DFT results

DFT (r2SCAN) predicts that an O atom (bonded to 2 In and 2 Ga; 3.41 Å from the defect) at an O vacancy holding one H (charge +1; as H on metal; the missing O was bonded to 2 In and 1 Ga; nearest metals In at 2.0 Å, In at 2.1 Å, Ga at 2.8 Å, In at 3.1 Å and Ga at 3.2 Å) in amorphous In-Ga mixed oxide with a molar In-to-Ga ratio of 2:1 (remark: not checked against measurements; a learned potential made the glass; includes a lasting rearrangement of the glass; without the cell's charged background, about 0.2 eV higher per unit of positive charge; with the core hole its sign may differ) has an initial-state O 1s binding-energy shift (relative to its element's mean in the defect-free film) of 0.02 eV and an initial-state O 1s binding-energy shift (relative to the same atom without the defect) of -0.03 eV.
DFT (r2SCAN) predicts that an O atom (bonded to 2 In and 1 Ga; 3.29 Å from the defect) at interstitial H (charge +1; as a hydroxyl; nearest metals In at 2.6 Å, Ga at 2.8 Å, In at 2.8 Å, Ga at 3.0 Å and Ga at 3.0 Å) in amorphous In-Ga mixed oxide with a molar In-to-Ga ratio of 1:1 (remark: not checked against measurements; a learned potential made the glass; without the cell's charged background, about 0.2 eV higher per unit of positive charge; with the core hole its sign may differ) has an initial-state O 1s binding-energy shift (relative to its element's mean in the defect-free film) of -0.01 eV and an initial-state O 1s binding-energy shift (relative to the same atom without the defect) of 0.02 eV.
DFT (r2SCAN) gives an O atom (bonded to 3 In and 1 Ga; 3.14 Å from the defect) at an O vacancy holding one H (charge -1; as H on metal; the missing O was bonded to 1 In, 1 Ga and 1 Zn; nearest metals Zn at 1.5 Å, Ga at 1.9 Å, In at 2.2 Å, Zn at 2.7 Å and In at 3.1 Å) in low-density amorphous structure of InGaZnO4 at 5.24 grams per cubic centimetre (remark: not checked against measurements; a learned potential made the glass; metals trap two of the electrons, and in HSE06 such forms are almost never as stable as charge +1; without the cell's charged background, about 0.2 eV higher per unit of positive charge; with the core hole its sign may differ) an initial-state O 1s binding-energy shift (relative to its element's mean in the defect-free film) of -0.04 eV and an initial-state O 1s binding-energy shift (relative to the same atom without the defect) of -0.39 eV.
DFT (r2SCAN) predicts that an O atom (bonded to 1 In and 2 Zn; to 2 In and 2 Zn without the defect; 3.18 Å from the defect) at an O vacancy (charge 0; the missing O was bonded to 2 In and 2 Zn; nearest metals In at 1.3 Å, In at 1.8 Å, Zn at 2.3 Å, Zn at 2.7 Å and Ga at 3.5 Å) in amorphous mixed oxide of indium, gallium and zinc in the atomic proportions 2:1:1 (remark: not checked against measurements; a learned potential made the glass; includes a lasting rearrangement of the glass; with the core hole its sign may differ) has an initial-state O 1s binding-energy shift (relative to its element's mean in the defect-free film) of -0.04 eV and an initial-state O 1s binding-energy shift (relative to the same atom without the defect) of -0.27 eV.